KC8 in Fddd, r2SCAN structure, axes a < b < c | HSE06 + Boltzmann transport with a constant mean free path (remark: the same calculation in r2SCAN missed its lab check; a component's sign depends on the scattering that is assumed; so anisotropic that a polycrystal's value can lie far from the mean) | weak-field ordinary Hall coefficient at 295 K with the magnetic field along the a axis: -16.5 ×10⁻¹⁰ m³/C | ordinary low-field Hall coefficient RH for B ∥ b at 295 K (negative for electrons): -2.32 ×10⁻¹⁰ m³/C | low-field ordinary Hall coefficient RH at 295 K for B ∥ c: 0.005 ×10⁻¹⁰ m³/C | direction-averaged ordinary low-field Hall coefficient RH at 295 K (negative for electrons): -6.26 ×10⁻¹⁰ m³/C